an amorphous SiO₂/HfO₂ stack with an oxide layer whose cations are 75% polonium and 25% strontium was studied in r2SCAN (remark: a learned potential made the glass), where its added thickness equals 3.00 Å and its energy per cation from its crystalline oxide equals -0.416 eV.

amorphous SiO2/HfO2 with an oxide layer of 75% Mo and 25% Ti was studied in r2SCAN (remark: a learned potential made the glass), where its added thickness equals 4.05 Å and its energy per cation from its crystalline oxide equals -0.056 eV.

an amorphous SiO₂/HfO₂ stack with an oxide layer whose cations are 75% phosphorus and 25% zirconium was studied in r2SCAN (remark: a learned potential made the glass), where its added thickness equals 3.62 Å and its energy per cation from its crystalline oxide equals -0.534 eV.

Within r2SCAN, an amorphous SiO₂/HfO₂ stack with an oxide layer whose cations are 50% barium and 50% cesium (remark: a learned potential made the glass) is found to have an added thickness of 3.54 Å and an energy per cation from its crystalline oxide of -1.50 eV.

an amorphous SiO₂/HfO₂ stack with an oxide layer whose cations are 50% aluminum and 50% barium was studied in r2SCAN (remark: a learned potential made the glass), where its added thickness equals 2.52 Å and its energy per cation from its crystalline oxide equals -0.731 eV.

Within r2SCAN, an amorphous SiO₂/HfO₂ stack with an oxide layer whose cations are 75% dysprosium and 25% barium (remark: a learned potential made the glass) is found to have an added thickness of 2.69 Å and an energy per cation from its crystalline oxide of -0.510 eV.